First-principles data

According to DFT-HSE06, Ca1 Ga1 N3 Si1 (Cm) has a total magnetic moment per atom of 0.00 μB per atom. At the r2SCAN+rVV10 level, Li3InTe2I2 (P4/mmm) shows a total magnetic moment per atom of 0.00 μB per atom. At the DFT-r2SCAN level, potassium metathioborate (R$\bar{3}$c) shows a total magnetic moment per atom of 0.00 μB per atom. According to DFT-r2SCAN, Li2 Pb1 Sn1 (I4/mmm) has a total magnetic moment per atom of 0.00 μB per atom. According to DFT-r2SCAN, Be2 Os3 Pt2 Tc1 (P4mm) has a total magnetic moment per atom of 0.00 μB per atom. According to r2SCAN+rVV10, Rb2LiRhH6 (P-3m1) has a total magnetic moment per atom of 0.00 μB per atom. According to DFT-r2SCAN, Mg2P2Se6 (R-3) has a total magnetic moment per atom of 0.00 μB per atom. According to DFT-r2SCAN, Sn3O(PO4)F (P3) has a total magnetic moment per atom of 0.00 μB per atom. At the DFT-r2SCAN level, S3 Zr2 (C2/m) shows a total magnetic moment per atom of 0.00 μB per atom. According to DFT-r2SCAN, lithium gallium hydride (I4$_1$/a) has a total magnetic moment per atom of 0.00 μB per atom. According to DFT-r2SCAN, O5 Sr2 Ti2 (P4$_2$/mmc) (remark: the magnetic order is undecided) has a total magnetic moment per atom of 0.03 μB per atom. According to r2SCAN+rVV10, tungsten trioxide (Cmcm) has a total magnetic moment per atom of 0.00 μB per atom. According to DFT-r2SCAN, ScP3O8F2 (P1) has a total magnetic moment per atom of 0.00 μB per atom. According to DFT-r2SCAN, barium zinc niobate (P$\bar{3}$m1) has a total magnetic moment per atom of 0.00 μB per atom. According to DFT-r2SCAN, cubic dizirconium carbide (Fd$\bar{3}$m) has a total magnetic moment per atom of 0.00 μB per atom. At the r2SCAN+rVV10 level, CuFeGa2Te4 (P3m1) shows a total magnetic moment per atom of 0.00 μB per atom. At the r2SCAN+rVV10 level, niobium oxide dibromide (C2) shows a total magnetic moment per atom of 0.00 μB per atom. At the DFT-r2SCAN level, Ga1 O3 Rh1 (R3m) shows a total magnetic moment per atom of 0.00 μB per atom. At the DFT-r2SCAN level, O7 Pb1 W2 (Fmm2) shows a total magnetic moment per atom of 0.00 μB per atom. At the DFT-r2SCAN level, B1 F2 Li1 O3 Ra2 (P$\bar{4}$2$_1$m) shows a total magnetic moment per atom of 0.00 μB per atom. At the DFT-r2SCAN level, Al3 B4 Be4 (I4/mmm) shows a total magnetic moment per atom of 0.00 μB per atom. At the DFT-r2SCAN level, Ge2 Ni1 Sr1 (Cmcm) shows a total magnetic moment per atom of 0.00 μB per atom. According to DFT-r2SCAN, Ga1 Ni3 S2 Sn1 (R$\bar{3}$m) has a total magnetic moment per atom of 0.00 μB per atom. At the DFT-PBEsol level, CsCl-type ThBi shows a total magnetic moment per atom of 0.00 μB per atom. At the r2SCAN+rVV10 level, AlCrO3 (R-3) shows a total magnetic moment per atom of 0.00 μB per atom. At the DFT-r2SCAN level, Ca6Ti5GeO18 (P21) shows a total magnetic moment per atom of 0.00 μB per atom. At the DFT-r2SCAN level, YPd2Be2 (I4/mmm) shows a total magnetic moment per atom of 0.00 μB per atom. At the r2SCAN+rVV10 level, Ni1 Se2 Tl2 (Pbam) shows a total magnetic moment per atom of 0.00 μB per atom. According to DFT-r2SCAN, CaBiTe2 (P4/mmm) has a total magnetic moment per atom of 0.00 μB per atom. According to DFT-r2SCAN, Ge9 N8 S4 Se2 (Pma2) has a total magnetic moment per atom of 0.00 μB per atom. At the DFT-r2SCAN level, SrPd5P3 (Cmcm) shows a total magnetic moment per atom of 0.00 μB per atom. According to DFT-HSE06, Ac2 Mg1 O4 (I4/mmm) has a total magnetic moment per atom of 0.00 μB per atom.